Computed values

crystal, symmetry, functional, remark, result
MgRhF6, "P312, No. 149", r2SCAN, -, TN 8.6 K; mean-field transition temperature TMF 28 K; Curie–Weiss temperature -26 K; magnon energy bandwidth 15 meV; maximum spin wave speed c_max 9.6 km/s; minimum magnon velocity v_min 1.7 km/s
ZrRh2Si2, "I4/mmm, No. 139", r2SCAN, -, imaginary part of the interband dielectric function at 0.5 eV 29; imaginary part of the interband dielectric function at 0.75 eV 25; imaginary part of the interband dielectric function at 1 eV 25; imaginary part of the interband dielectric function at 1.25 eV 23; imaginary part of the interband dielectric function at 1.5 eV 23; imaginary part of the interband dielectric function at 2 eV 20
In7Bi, "Fm-3m, No. 225", r2SCAN, elastically unstable, elastic constant C11 38.7 GPa; elastic constant C12 42.6 GPa; elastic constant C44 8.3 GPa
Co3Ni4Rh2, C2/m, r2SCAN, -, number of electrons in occupied 3d states per Co atom 7.7; occupied Co 3d band centre relative to EF -2.93 eV; number of electrons in occupied 3d states per Ni atom 8.8; occupied Ni 3d band centre relative to EF -2.32 eV; number of electrons in occupied 4d states per Rh atom 8.4; occupied Rh 4d band centre relative to EF -3.31 eV
NaFe3V3O12, "P1, No. 1", r²SCAN+U shifted to the HSE06 gap, -, "n (λ = 589 nm, E at 29° to a) 2.18; index of refraction at 45° to the b-axis for a wavelength of 589 nm 2.26; index of refraction at 47° to the b-axis for a wavelength of 589 nm 2.34"
LiSnI3, "Cmc21, No. 36", r²SCAN+rVV10, -, formation energy from the elements -0.83 eV atom⁻¹
Ca2Ni4SnSb3, "P-4m2, No. 115", r2SCAN, -, volume-specific absorption cross-section σ_abs/V of a small sphere in H₂O (400–700 nm) 23 μm²/μm³; volume-specific absorption cross-section σ_abs/V of a small sphere in H₂O (700–1350 nm) 8.1 μm²/μm³
SrNb2As2, "I4/mmm, No. 139", r2SCAN, -, formation energy from the elements -0.86 eV atom⁻¹